{"formula": "adlayer of TaCp on Al-terminated Al3Ta(110)", "case": "1.4 nm² cell", "xc": "rev-vdW-DF2", "remark": "a forced packing, past saturation", "work function at a coverage of 5.0 per nm² [eV]": 3.26, "Bader net charge per adsorbed species (mean) at 5.0/nm² [e]": -0.32}
{"formula": "SiH2CH3 adsorbate on NbSi2(10-12), Si-terminated", "xc": "rev-vdW-DF2", "shortest Si-Si bond length at the adsorbate/surface interface [Å]": 2.50, "d_min(Si–Nb), adsorbate Si to surface Nb [Å]": 2.62, "d_min(H–Nb), adsorbate H to surface Nb [Å]": 1.88, "r(C–H) within the adsorbate [Å]": 1.10, "r(C–Si) within the adsorbate [Å]": 1.89, "r(Si–H) within the adsorbate [Å]": 1.72}
{"formula": "gas-phase dissociative ionization e⁻ + GaCl(NMe2) → Ga(NMe2)⁺ + Cl + 2 e⁻", "xc": "ωB97M-V//ωB97X-D3(BJ)", "remark": "not checked against measurements", "thermochemical onset at 0 K [eV]": 9.79}
{"formula": "V_Zn–2H near the a-HfO2/a-InGaZn4O7 interface", "case": "2.2 Å into the amorphous InGaZn4O7 from interface 1", "xc": "HSE06", "remark": "one site in one model; the passivant doesn't stay bonded at the defect; the defect moves or rebonds away from this site", "total spin magnetisation in charge state +4 [μ_B]": 0.00}